Task: estimate the PBEsol result for Ga2TeSe4 (No. 87) (ε_[001] = -1%, uniaxial).
Answer: electron effective mass 0.20 m_e

Q: What does PBEsol give for RbLiGeF6 (No. 149)?
A: The electron effective mass is 0.71 m_e.

Task: estimate the GLLB-SC result for B2PAs (No. 160).
Answer: electron effective mass 0.30 m_e

Task: estimate the optB88-vdW result for CdZnSnO4 (No. 51) (ε_[001] = -3%, uniaxial).
Answer: electron effective mass 0.16 m_e

Q: What does rVV10 give for C16H8F6O6S2 (P-1) (at 0.5 GPa) (remark: doubtful)?
A: The electron effective mass is 2.61 m_e.

Q: What does HSE06+D3 give for C6H4S4 (P-1) (at 1.5 GPa) (remark: doubtful)?
A: The electron effective mass is 2.17 m_e.

Q: What does PBEsol give for GeSi13 (Cm) (at 1.5 GPa) (remark: doubtful)?
A: The electron effective mass is 0.26 m_e.

Q: What does r2SCAN+D3(BJ)-ATM give for C-type lutetium disilicate (under 4.5 GPa pressure)?
A: The electron effective mass is 0.49 m_e.

Task: estimate the LDA result for Al2GaSe3 (No. 12).
Answer: electron effective mass 0.30 m_e

Task: estimate the r2SCAN+D4 result for C18H14N2S4 (No. 14) (-1% (100) biaxial strain) (remark: doubtful: the result may have an error that comes from the set-up or the analysis).
Answer: electron effective mass 2.25 m_e

Task: estimate the TASK result for Mg2HfZrN4 (No. 10) (remark: doubtful).
Answer: electron effective mass 0.38 m_e

Task: estimate the PBEsol result for CsAlSe2 (No. 15).
Answer: electron effective mass 0.26 m_e

Task: estimate the r²SCAN result for Ba2LaTaO6 (No. 14).
Answer: electron effective mass 0.76 m_e

Q: What does PBEsol give for rocksaline MgMoN2 (+3% (0001) biaxial strain) (remark: doubtful: the gap is so narrow that the bands may be inverted)?
A: The electron effective mass is 0.54 m_e.

Q: What does vdW-DF2 give for ScBiS3 (No. 161)?
A: The electron effective mass is 0.83 m_e.

Task: estimate the r2SCAN+D4 result for C12Cl8N4Se2 (No. 12) (remark: doubtful: the gap is so narrow that the bands may be inverted).
Answer: electron effective mass 8.03 m_e

Task: estimate the r2SCAN+rVV10 result for Mo3Se2S2Te2 (No. 8) (under 3 GPa pressure) (remark: doubtful).
Answer: electron effective mass 0.59 m_e

Task: estimate the PBEsol result for Pb2TiSiO6 (No. 123) (remark: doubtful).
Answer: electron effective mass 0.60 m_e

Task: estimate the PBEsol result for sodium octafluorotantalate (No. 15) (+2% (100) biaxial strain) (remark: doubtful).
Answer: electron effective mass 6.64 m_e

Task: estimate the LDA result for BaGa2Se4 (No. 66) (+1.5% (010) biaxial strain).
Answer: electron effective mass 0.39 m_e

Task: estimate the PBEsol+D3 result for digallium trisulfide (No. 109) (ε_[001] = -2%, uniaxial) (remark: doubtful).
Answer: electron effective mass 0.55 m_e

Q: What does BLYP give for In2CN2O2 (No. 194)?
A: The electron effective mass is 0.43 m_e.

Task: estimate the r²SCAN result for Cd3Sn3S4Se2 (No. 12).
Answer: electron effective mass 0.21 m_e

Q: What does r2SCAN+rVV10 give for Y4Hf3Ge3O18 (No. 8) (remark: doubtful)?
A: The electron effective mass is 0.66 m_e.